a free-standing (001) film of 6 cation layers cut from polar orthorhombic (Pca21) ZrO2, polar axis c, with 2 NH3 taken up on each face per 27 Å² cell, faces named by its polarization as cut; one-shot HSE06 on r²SCAN+rVV10 orbitals and geometries (remark: not checked against measurements; the lowest empty level may be a vacuum state; the film left that phase as it relaxed, and what it became depends on the search; sensitive to the arrangement of H; the k-mesh can miss a band edge); electron affinity (polarization's negative face): 0.56 eV; calculated band gap (counting any surface states): 4.6 eV
a free-standing (101) film of 8 cation layers cut from non-polar orthorhombic (Pbcn) Hf0.5Zr0.5O2, indexed on a 4.9 × 5.7 × 5.2 Å cell, Hf and Zr in alternate planes, with 3 H2O taken up on each face per 41 Å² cell; r²SCAN+rVV10 (remark: not checked against measurements; sensitive to the arrangement of H; the k-mesh can miss a band edge); electron affinity (from the bulk band edge, mean of both faces): 1.22 eV
theta-Al<sub>2</sub>O<sub>3</sub> (001) slab model (space group C2/m, 6 cation layers, no substrate), bare slab, Miller indices for a 11.8 × 2.9 × 5.6 Å cell; r²SCAN+rVV10 (remark: not checked against measurements; the k-mesh can miss a band edge); electron affinity (from the bulk band edge, mean of both faces): 4.56 eV